Formula & System & Method & Remark & Result \\
\hline
Langmuir–Hinshelwood step Rh(acac)2* + O* → Rh(acac)* + CH₃C(O)₂CHC(CH₃)O* over Rh(100) & acac: acetylacetonate & rev-vdW-DF2 & this method puts whole depositions too far uphill & reaction energy (each species adsorbed separately) 0.39 eV \\
the reaction PtO(acac)* → PtO* + acac* on Pt(111) & acac: acetylacetonate & rev-vdW-DF2 & this method puts whole depositions too far uphill & reaction energy (each species adsorbed separately) 0.45 eV \\
the reaction CH3CH2I* → CH2CH2I* + H* on Mo(110) precovered with 1.1 PhMe per nm² & 1.75 nm² cell & optB88-vdW//rev-vdW-DF2 & not checked against measurements; an adsorbed state may be short-lived & reaction energy (each species adsorbed separately) 0.20 eV \\
reaction Hf(CpH)(NH2)CpCl* → Hf(CpH)(NH2)(Cp)* + Cl* on Hf/N-terminated HfN(100) & - & rev-vdW-DF2 & this method puts whole depositions too far uphill & reaction energy (each species adsorbed separately) 0.05 eV \\
surface Al–N(CH₃)₂ bond scission, Al(N(CH₃)₂)3Br* → Al(N(CH₃)₂)2Br* + N(CH₃)₂*, on the Al-terminated (110) surface of D023 ZrAl₃ & - & r²SCAN+rVV10//rev-vdW-DF2 & this method puts whole depositions too far uphill & reaction energy (each species adsorbed separately) -1.32 eV \\
the reaction Sc(CH3C(O)CHC(CH2)O)* → Sc* + CH3C(O)CHC(CH2)O* on Sc/Si-terminated ScSi(010) (axes c < a < b) & - & optB88-vdW//rev-vdW-DF2 & this method puts whole depositions too far uphill & reaction energy (each species adsorbed separately) 1.55 eV \\
OH-covered amorphous SiO₂ (4.1 nm⁻²) & etch step (*O)2SiF2 + HF(g) → (*O)SiF3 + *OH (HF breaking the Si-O back bond, with a neighbouring group of the surface as the proton's relay), Si site with initial d(Si–F) = 1.58, 1.58 Å and d(Si–O) = 1.59, 1.61 Å, 1.45 nm² supercell & rev-vdW-DF2//r²SCAN+rVV10 & not checked against measurements; one patch of a glass that a learned potential made; one site of one small amorphous model; the surface is metastable, as it has a lower form & reaction energy (from the separated reactants to the product) -0.31 eV; reaction energy (from the separated reactants to the product, at the best site found) -0.55 eV \\
reaction CH₂C* + O* → CHC* + OH* on the Ir(100) surface & - & RPBE//rev-vdW-DF2 & not checked against measurements & reaction energy (each species adsorbed separately) -0.30 eV \\
otherwise adsorbate-free GaN(101̄0) surface & reaction CH3* + H* → CH4(g) (recombinative desorption) at two top atoms that face each other across a trough (Ga-CH3 and N-H), A = 1.32 nm² per surface cell & rev-vdW-DF2//r²SCAN+rVV10 & not checked against measurements & reaction energy (to the separated products) 0.97 eV; reaction energy (to the adsorbed products, before desorption) 0.78 eV; desorption energy of the gaseous product 0.19 eV \\
bare Nb(110) & reaction H2 → H* + H* (dissociative adsorption), 1.23 nm² cell & r²SCAN+rVV10 & not checked against measurements & reaction energy (from the separated reactants to the product) -1.99 eV; reaction energy (from the separated reactants to the product, at the best site found) -2.11 eV \\
reaction Ru(Me-amd)(CO)* → Ru(Me-amd)* + CO* on Al/Ru-terminated RuAl(110) & Me-amd: N,N'-dimethylacetamidinate & rev-vdW-DF2 & this method puts whole depositions too far uphill & reaction energy (each species adsorbed separately) -0.11 eV \\
Cl-terminated Si₀.₅Ge₀.₅(100)-(2×1) with one Cl per dimer atom & etch step (*Ge)GeCl3 → *GeCl + GeCl2(g) (GeCl2 leaving; once the site has reacted with 2 HCl), the Ge whose bonds of 2.15 Å and 2.49 Å are severed, initially bonded to Cl (2.15, 2.15, 2.16 Å) and Ge (2.49 Å), simulation cell of 1.22 nm² & HSE06-D3(BJ)//r²SCAN+rVV10 with a ωB97M-V cluster correction & r2SCAN+rVV10 missed its lab check on desorption; includes the strain of a crowded layer; may include the relief of strain in an etched pit; one random arrangement of the alloy & reaction energy (to the separated products) 0.48 eV; desorption energy of the gaseous product 0.52 eV \\
H-Ge(111) surface with each top Ge atom singly terminated & etch step (*Ge)GeF3 + H2O(g) → *GeH + GeF3(OH)(g) (H2O breaking the last Ge-Ge back bond; once the site has reacted with 2 HF), simulation cell of 1.25 nm² & HSE06-D3(BJ)//r²SCAN+rVV10 & not checked against measurements; may include the relief of strain in an etched pit & reaction energy (from the separated reactants to the separated products) 0.36 eV; reaction energy (from the separated reactants to the adsorbed products, before desorption) -0.07 eV; desorption energy of the gaseous product 0.43 eV \\
HCOOH* → HCOO* + H* on Ru(101̄5) with 1.2 chd per nm² & 1.69 nm² cell, chd: 1,3-cyclohexadiene & RPBE//rev-vdW-DF2 & not checked against measurements & reaction energy (each species adsorbed separately) -1.34 eV \\
amorphous GeS2 & reaction Ge-S + NH3 → Ge-NH2 + H-S of one molecule with one Ge-S bond, lowest found in a search over such bonds & rev-vdW-DF2 on r²SCAN+rVV10 geometries & the same calculation in r2SCAN+rVV10 missed its lab check on reaction energies; a learned potential made the glass; includes a settling of the glass itself & reaction energy (from the free gas and the empty glass, negative if favourable) -0.74 eV \\
fluorinated bixbyite In₂O₃(111), F areal density 3.4 × 10¹⁴ cm⁻² & ligand transfer F* + AlCl(CH3)2 → CH3* + AlFCl(CH3), which hands CH3 to a top In atom (originally bonded to 3 O and 3 F; already with 2 CH3 in place of as many F; already 2.7 Å from its original site), surface area of 1.78 nm² per cell & HSE06-D3(BJ)//r²SCAN+rVV10 & not checked against measurements; other bonds change too & reaction energy (from the separated reactants to the separated products) -0.17 eV; reaction energy (from the separated reactants to the adsorbed products, before desorption) -2.40 eV; desorption energy of the gaseous product 2.24 eV \\
otherwise clean InN(10-10) & reaction Al(CH3)2* + H* → AlCH3* + CH4(g) (elimination from an adsorbed fragment; the group's CH3 leaves with the other site's H) at two bonded surface atoms (In-H and N-Al(CH3)2), 1.61 nm² cell & HSE06-D3(BJ)//r²SCAN+rVV10 & not checked against measurements; the initial surface has a lower form; the surface rearranged as it relaxed & reaction energy (to the separated products) 0.28 eV \\
monolayer MoS2 & etch step O3(g) → O (on 1 S) + O2 (near the surface, with no covalent bond to it) (O3 breaking its O-O bond), 1.40 nm² cell & rev-vdW-DF2//r²SCAN+rVV10 & not checked against measurements; its electronic state is in doubt & reaction energy (from the separated reactants to the product) -1.96 eV \\
elementary step Al(C₂H₅)₂* → Al(C₂H₅)* + C₂H₅* over Al/Cu-terminated η2-CuAl(001) with lattice axes ordered b < c < a & - & optB88-vdW//rev-vdW-DF2 & this method puts whole depositions too far uphill & reaction energy (each species adsorbed separately) -0.35 eV \\
reaction Si₃H₈* → SiH₃SiH₂* + SiH₃* on Si-terminated NbSi₂(101̄2) precovered with 7.8 CH₃ per nm² & in-plane cell area 1.53 nm² & optB88-vdW//rev-vdW-DF2 & not checked against measurements; the surface itself rearranges; it may split as it lands; the layer rearranges into a higher form than its reference, and a lower one may exist; may include a further rebuilding of the surface & reaction energy (each species adsorbed separately) -0.10 eV \\
beta-Si₃N₄ (0001) surface bearing 6.0 NH₂ and 6.0 NH per nm² & etch step (*N)2SiF2 + HF(g) + HF(g) → (*N)SiF3 + *NH + HF(g) (HF breaking the Si-N back bond, with a second HF as the proton's relay; once the site has reacted with 1 HF; the site also has a dative bond to *NH2), surface area of 1.50 nm² per cell & r²SCAN+rVV10 & not checked against measurements; other bonds change too & reaction energy (from the separated reactants to the separated products, at the best site found) -1.63 eV \\
reaction Si2H6* → 2 SiH3* on Ni/Si-terminated NiSi(111) precovered with 1.3 iPr-amd per nm² & 1.54 nm² cell, iPr-amd: N,N'-diisopropylacetamidinate & rev-vdW-DF2 & not checked against measurements; an adsorbed state may be short-lived & reaction energy (each species adsorbed separately) -1.17 eV \\
amorphous organosilicate dielectric (SiCOH) averaging 0.33 methyl groups per silicon atom (simulated as Si₃₀C₁₀O₅₅H₃₀) & reaction Si-CH3 + CH3OH → Si-OCH3 + CH4 of one molecule with one Si-CH3 bond, one bond selected for low E_TS, r = 1.83 Å, θ(Si–C–X) = 108°/112°/113°, nearest neighbors of attacked Si: 3 O and 1 C, of leaving C: 3 H and 1 Si & r²SCAN+rVV10 & this method missed its lab check on reaction energies; the glass is a bond-switching model & reaction energy (from the free gas and the empty glass, with the by-product removed to the gas, negative if favourable) -1.31 eV \\
elementary step Ni(CH₃N(CH₂)CH₂CH₂N(CH₃)CH₃)Cl₂* → NiCl₂* + CH₃N(CH₂)CH₂CH₂N(CH₃)CH₃* over Al–Ni-terminated NiAl(110) & - & rev-vdW-DF2 & this method puts whole depositions too far uphill & reaction energy (each species adsorbed separately) -0.08 eV \\